DFT results

Crystal; Symmetry; Theory; Remark; Result
LiCo₂TeO₆; P1; r²SCAN+U; -; magnetisation 0.11 T
Y₃FeAl₃Ge₂; P-62m; r²SCAN; metallic, and in good metals electrons carry most of the heat; "bulk over shear modulus 1.26; longitudinal sound speed 5.98 km/s; transverse sound speed 3.72 km/s; mean sound speed 4.10 km/s; Debye temperature 453 K; minimum lattice thermal conductivity 1.0 W/(m K)"
CsAg2MoBr8; P-1; HSE; -; calculated least direct gap 0.44 eV
LiLaGe; P-62m; r²SCAN; -; "mean Bader charge (Li) 0.85 e; mean Bader charge (La) 1.38 e; mean Bader charge (Ge) -2.23 e"
Ba₂SrSnS₄; Imma; r²SCAN+rVV10; -; calculated least direct gap with spin-orbit coupling 2.19 eV
MnCo2Ga3; P4/mmm; r²SCAN; -; "shear modulus 64.1 GPa; Young's modulus 165 GPa; Poisson ratio 0.29; density 8.52 g/cm³; hydrostatic bulk modulus 129 GPa; universal anisotropy index 2.9"
MgIn₃Sn₃; R-3; r²SCAN; -; "interband ε2 (3 eV) 6.1; interband ε2 (5 eV) 1.3"
Ag₂CuO₂; Immm; r²SCAN+U; -; volume 13 Å³ per atom
Mn₄Ge₂CN; P-3m1; r²SCAN; -; "states at the Fermi level per eV per atom of its element (Mn 3d) 0.51; states at the Fermi level per eV per atom of its element (Ge 4s) 0.037; states at the Fermi level per eV per atom of its element (Ge 4p) 0.19; states at the Fermi level per eV per atom of its element (C 2p) 0.16; states at the Fermi level per eV per atom of its element (N 2p) 0.26"
BaPt₅Si₂; Immm; r²SCAN; -; "absorption of a small sphere in water (400 to 700 nm) 18 μm²/μm³; absorption of a small sphere in water (700 to 1350 nm) 5.1 μm²/μm³"
Ti₅CoAs₂; I4/mcm; r²SCAN; -; "resistivity times mean free path along worst axis 25.6 ×10⁻¹⁶ Ω m²; spin polarisation of current -6 %"
BaLaAu₄; P6/mmm; r²SCAN; metallic, and in good metals electrons carry most of the heat; "bulk over shear modulus 4.55; longitudinal sound speed 2.68 km/s; transverse sound speed 1.10 km/s; mean sound speed 1.25 km/s; Debye temperature 125 K; minimum lattice thermal conductivity 0.31 W/(m K)"